Calculated properties

Crystal  Symmetry  System  Method  Remark  Highest phonon wavenumber at q = 0 (without LO–TO splitting) [cm⁻¹]
SrCaYAgSe4  P2/m  -1.6% biaxial strain in the (001) plane  r²SCAN  without LO-TO splitting  238
monoclinic Sr₂Ca₄TeSe₅  C2  +3.38% shear strain between [100] and [010]  GGA-PBEsol  without LO-TO splitting  228